Crystal  Space group  experiment  Theory  me* [m₀]
KGeSb  R3m  -  r2SCAN+rVV10  0.28
Hg2PCl2  C2/m  -  r2SCAN+rVV10  0.35
TeSe  P212121  -  r2SCAN+rVV10  0.54
RhPSe  Pmn21  -  DFT-r2SCAN  0.44
Mg4FeO5  P-1  -  r2SCAN+U  11.00
Ca2TaWO6  P21/m  -  r2SCAN+U  2.80
Cu2ZnO4  Fd-3m  -  DFT-r2SCAN  0.58
Ag2HgCl4  I-4  -  r2SCAN+rVV10  0.33
NaFe2(SO3)2(OH)·H2O  P-1  -  r2SCAN+U+rVV10  5.20
Y3AsO6  Cmc21  -  DFT-r2SCAN  2.50
HfVF6  C2/m  -  r2SCAN+U  1.60
La3Sc2Ga3O12 garnet  -  -  DFT-r2SCAN  0.50
carborundum  P42/mnm  SiC (α, wurtzite, P63mc): electron mass = 0.6 m_e  DFT-r2SCAN  0.37
Fr3IrF6  C2/m  -  DFT-r2SCAN  0.40
Ra2MnTaO6  I4/mmm  -  r2SCAN+U  0.52
Eu3ZnNb2O9  P-3m1  -  DFT-r2SCAN  0.79
Li4CoIrO6  C2  -  r2SCAN+U  17.00
C4H8CoO7  P-1  -  r2SCAN+U+rVV10  4.50
Li2BiNpSe4  P2/m  -  DFT-r2SCAN  0.37
C13H18BrNO2S  P-1  -  r2SCAN+rVV10  5.90
Bi6TcO12  P-1  -  DFT-r2SCAN  1.80
Ba3CoPu2O9  P-3m1  -  r2SCAN+U  31.00
Ca2In2O5  Pnma  -  DFT-r2SCAN  0.38
SrTiV2O8  P-3m1  -  DFT-r2SCAN  1.40
Li6Nb2O7  P-1  -  DFT-r2SCAN  1.10
CsTcF5  Imma  -  DFT-r2SCAN  1.20
Ba4Tc3O10  I4/mmm  -  DFT-r2SCAN  0.41
Rb2NpF7  C2/c  -  DFT-r2SCAN  25.00
C8H8N2Na2O14U  P-1  -  r2SCAN+U  7.10
rubidium orthosilicate  P-1  -  DFT-r2SCAN  0.46
Cs2V4O9  I-42d  -  r2SCAN+U  39.00
RbLaSiTe4  P21/m  -  r2SCAN+rVV10  0.56